First-principles data

BaAuIn2 (Cmcm) was studied in r2SCAN meta-GGA, where its heat of formation equals -0.6 eV/atom.

Within r2SCAN meta-GGA, TiCo<sub>4</sub>Ga<sub>3</sub> (I4/mmm, tetragonal) is found to have a heat of formation of -0.3 eV/atom.

Within r2SCAN meta-GGA, GdDyCu2O4 (P-3m1) is found to have a heat of formation of -2.6 eV/atom.

Hf2Ni3PdAl2 (P3m1) was studied in r2SCAN meta-GGA, where its heat of formation equals -0.7 eV/atom.

Within r2SCAN+rVV10, La<sub>3</sub>RhBi (Cmcm, orthorhombic) is found to have a heat of formation of -0.8 eV/atom.

Within r2SCAN meta-GGA, ZrPtZn<sub>11</sub> (C2/m, monoclinic) is found to have a heat of formation of -0.3 eV/atom.

Within r2SCAN+U, CrSnMoO<sub>6</sub> (P4<sub>2</sub>nm, tetragonal) is found to have a heat of formation of -2.1 eV/atom.

Within r2SCAN meta-GGA, Ti<sub>2</sub>Ta<sub>2</sub>Mo<sub>3</sub> (C2/m, monoclinic) is found to have a heat of formation of -0.1 eV/atom.